[r2SCAN+rVV10 with HSE06 band edges] Pm-3m SrTl(100) on R-3m CuInO2(01-12) (remark: this method failed a lab check: a barrier's change between two metals on one substrate): n-type Schottky barrier height = -0.00728 eV, p-type Schottky barrier height = 1.69 eV
[r2SCAN+rVV10 with HSE06 band edges] single-layer GaSe contacted by MoSi2 (110) (remark: this method failed a lab check: a barrier's change between two contacts, against spectra): n-type Schottky barrier height = 0.595 eV, p-type Schottky barrier height = 2.39 eV
[r2SCAN+rVV10 with HSE06 band edges] cubic Li2Te (110) contacted by 1T'-MoTe2 (001), lattice match 2 (remark: this method failed a lab check: a barrier's change between two metals on one substrate): n-type Schottky barrier height = 2.11 eV, p-type Schottky barrier height = 0.808 eV
[r2SCAN+rVV10 with HSE06 band edges] antiperovskite K3OI (100) contacted by fcc Au (111) (remark: this method failed a lab check: a barrier's change between two metals on one substrate): n-type Schottky barrier height = 1.18 eV, p-type Schottky barrier height = 1.18 eV
[r2SCAN+rVV10 with HSE06 band edges] zinc-blende AlSb (111)B contacted by fcc Au (111) (remark: this method failed a lab check: a barrier's change between two metals on one substrate): n-type Schottky barrier height = 1.16 eV, p-type Schottky barrier height = 0.390 eV [lab value: Au on AlSb: Schottky barrier for electrons = 1.08 eV (n-type), Schottky barrier for holes = 0.55 eV (300 K, p-type)]
[r2SCAN+rVV10 with HSE06 band edges] P63/mmc Zr3Al3C5(0001) on F-43m BAs(111)B (remark: this method failed a lab check: a barrier's change between two metals on one substrate): n-type Schottky barrier height = 1.53 eV, p-type Schottky barrier height = 0.229 eV
[r2SCAN+rVV10 with HSE06 band edges] hexagonal ZnO (0001)A contacted by hexagonal Co (0001) (remark: this method failed a lab check: a barrier's change between two metals on one substrate): n-type Schottky barrier height = 0.592 eV, p-type Schottky barrier height = 1.93 eV
[r2SCAN+rVV10 with HSE06 band edges] P-3m1 HfTe2(0001) on Fm-3m NaCl(100) (remark: this method failed a lab check: a barrier's change between two metals on one substrate): n-type Schottky barrier height = 3.87 eV, p-type Schottky barrier height = 2.81 eV
[r2SCAN+rVV10 with HSE06 band edges] monoclinic CuNbO3 (110) contacted by fcc Au (100) (remark: this method failed a lab check: a barrier's change between two metals on one substrate): n-type Schottky barrier height = 0.626 eV, p-type Schottky barrier height = 1.62 eV
[r2SCAN+rVV10 with HSE06 band edges] cubic SiGe (110) contacted by fcc Pt (110), lattice match 2 (remark: this method failed a lab check: a barrier's change between two metals on one substrate): n-type Schottky barrier height = 0.877 eV, p-type Schottky barrier height = 0.131 eV
[r2SCAN+rVV10 with HSE06 band edges] rhombohedral AlF3 (0001) contacted by orthorhombic Ru5Si3 (100) (remark: this method failed a lab check: a barrier's change between two metals on one substrate): n-type Schottky barrier height = 4.14 eV, p-type Schottky barrier height = 6.61 eV
[r2SCAN+rVV10 with HSE06 band edges] hexagonal AlN (11-20) contacted by cubic SrHg (111) (remark: this method failed a lab check: a barrier's change between two metals on one substrate): n-type Schottky barrier height = 2.77 eV, p-type Schottky barrier height = 2.87 eV
[r2SCAN+rVV10 with HSE06 band edges] cubic CaS (100) contacted by fluorite-type PrH2 (111) (remark: this method failed a lab check: a barrier's change between two metals on one substrate; 4f levels left out): n-type Schottky barrier height = 0.119 eV, p-type Schottky barrier height = 3.28 eV
[r2SCAN+rVV10 with HSE06 band edges] single-layer MoTe2 contacted by Ag (100) (remark: this method failed a lab check: a barrier's change between two contacts, against spectra): n-type Schottky barrier height = 0.460 eV, p-type Schottky barrier height = 0.916 eV
[r2SCAN+rVV10 with HSE06 band edges] cubic BaZrO3 (100) contacted by hexagonal Ru (10-10) (remark: this method failed a lab check: a barrier's change between two metals on one substrate): n-type Schottky barrier height = 1.99 eV, p-type Schottky barrier height = 2.69 eV
[r2SCAN with HSE06 band edges] RuO2/BeTe (110) contact (remark: this method failed a lab check: a barrier's change between two contacts on one III–V crystal; this method failed a lab check: a barrier's change between two nitrides or other such compounds on Si or Ge): n-type Schottky barrier height = 2.16 eV, p-type Schottky barrier height = 0.245 eV
[r2SCAN+rVV10 with HSE06 band edges] orthorhombic AlGaN2 (100) [wurtzite (11-20)] contacted by fcc Au (111), lattice match 3 (remark: this method failed a lab check: a barrier's change between two metals on one substrate): n-type Schottky barrier height = 2.17 eV, p-type Schottky barrier height = 2.22 eV
[r2SCAN with HSE06 band edges] Ti3SiC2/BeTe (110) contact (remark: this method failed a lab check: a barrier's change between two contacts on one III–V crystal; this method failed a lab check: a barrier's change between two nitrides or other such compounds on Si or Ge): n-type Schottky barrier height = 1.70 eV, p-type Schottky barrier height = 0.705 eV
[r2SCAN+rVV10 with HSE06 band edges] Ta(110) on AlF3(01−12) (rhombohedral trifluoride structure): n-type Schottky barrier height = 3.05 eV
[r2SCAN+rVV10 with HSE06 band edges] cubic SrO (100) contacted by C49 ZrSi2 (010) (remark: this method failed a lab check: a barrier's change between two metals on one substrate): n-type Schottky barrier height = 0.630 eV, p-type Schottky barrier height = 4.14 eV
[r2SCAN with HSE06 band edges] Yb3Si5/ZnS (110) contact (remark: this method failed a lab check: a barrier's change between two contacts on one III–V crystal; this method failed a lab check: a barrier's change between two nitrides or other such compounds on Si or Ge): n-type Schottky barrier height = 0.962 eV, p-type Schottky barrier height = 2.40 eV
[r2SCAN+rVV10 with HSE06 band edges] monolayer HfSe2 on W(111) (remark: this method failed a lab check: a barrier's change between two contacts, against spectra): n-type Schottky barrier height = 0.255 eV, p-type Schottky barrier height = 0.881 eV
[r2SCAN+rVV10 with HSE06 band edges] single-layer MoSSe (S side down) contacted by IrO2 (110) (remark: this method failed a lab check: a barrier's change between two contacts, against spectra): n-type Schottky barrier height = 1.17 eV, p-type Schottky barrier height = 0.780 eV
[r2SCAN+rVV10 with HSE06 band edges] hexagonal WSe2 (0001) contacted by 1T-PdTe2 (0001) (remark: this method failed a lab check: a barrier's change between two metals on one substrate): n-type Schottky barrier height = 1.06 eV, p-type Schottky barrier height = 0.359 eV